Q: What does DFT-PBEsol give for Sr2PI (R-3m, rhombohedral)?
A: The formation energy from the elements is -1.52 eV per atom.

Task: estimate the PET-OMAD-S (machine-learned potential) result for Na3YLu2S6 (C2/m, monoclinic).
Answer: B0 43 GPa

Q: What does PET-MAD-S 1.6 (machine-learned potential) give for ZrNb2C3 (P-3m1)?
A: The formation energy from the elements is -0.83 eV per atom.

Task: estimate the DFT (LDA) result for MgCd2Se3 (P3m1).
Answer: cell volume per atom 26.4 Å³/atom

Q: What does MACE-MPA-0 (machine-learned potential) give for Cu3OI (Pm-3m, cubic)?
A: The formation energy from the elements is -0.07 eV per atom.

Q: What does optB88-vdW give for NbGa3 (I4/mmm)?
A: The mean density of states in a window of roughly ±0.2 eV centred on EF is 0.170 states/eV per atom and the mean Fermi velocity ⟨vF⟩ is 3.258 10⁵ m/s.

Task: estimate the DFT-PBEsol result for Pd3Rh (Pm-3m).
Answer: B0 226 GPa

Q: What does PBE+D3 give for B2AsSb (R3m, rhombohedral) (-3% [0001] uniaxial strain)?
A: The effective mass of electrons is 0.32 m_e.